DFT-PBEsol run on VHfS2Se2, sheet, +1% uniaxial strain along a shortest lattice vector finished: a = 3.491 Å, lattice constant b = 5.991 Å, mean NN distance = 2.449 Å, height difference Δz between the highest and lowest atoms = 3.087 Å, shortest Hf–X distance (X in the first shell) = 2.480 Å, maximum distance from Hf to its first-shell neighbors = 2.659 Å
DFT-PBEsol run on Si4C3 [R-3m, no. 166] finished: density ρ = 3.230 g/cm3, mean NN distance = 1.879 Å, a = 2.984 Å, unit-cell parameter c = 29.68 Å, average distance from the Si site to the atoms in its nearest-neighbour shell = 1.959 Å